First-principles data

Formula	Symmetry	System	Functional	Remark	Result
Cl6 In2 Rb1 Y1	R3	-	PBEsol	-	a 7.725 Å; unit-cell edge length c 19.42 Å
Mg2Pb2S3Se	Pm	Cl substituting for S (site 3 of 3), 1 in 12	HSE06	-	computed largest eigenvalue gap in the neighborhood of the Fermi level 1.104 eV; computed occupied-unoccupied gap 0.000 eV
Mn3 Sn1	P63/mmc	Cd_Sn center, 1 in 6	r²SCAN	doubtful: the cells may be in different spin or electronic states, so their differences needn't come from the stated change	DOS near EF (about ±0.4 eV) 0.805 states/eV per atom; spin polarization P close to the Fermi level -4.60 %; cell spin magnetic moment 36.65 μB; maximum spin magnetic moment on a single atom 2.745 μB
As2 Ga3 In1 N2	Cmm2	-	LDA	-	DOS near EF (about ±0.4 eV) 0.138 states/eV per atom
Co1 Fe1 Ga1 Rh1(110)	F-43m	6.2 Å film	HISS	doubtful: it includes the strain energy of another functional's geometry	surface formation energy 1.95 J/m2
As4 In7 Sb3	R3	-	r2SCAN+SOC	doubtful: it includes the strain energy of another functional's geometry	formation energy -0.32 eV per atom
Cu1 F3 Rb1	-	film with its surfaces parallel to the (100) planes, about 12 Å thick	PBEsol	-	WF 6.04 eV
TiCo3Al2	P4/mmm	-	MACE-MPA-0 (machine-learned potential)	-	Voigt–Reuss–Hill shear modulus 87.43 GPa; aggregate Young's modulus Y (VRH) 224.5 GPa; elastic tensor component C11 236.9 GPa; elastic tensor component C12 143.3 GPa; elastic tensor component C13 129.3 GPa; elastic tensor component C33 282.2 GPa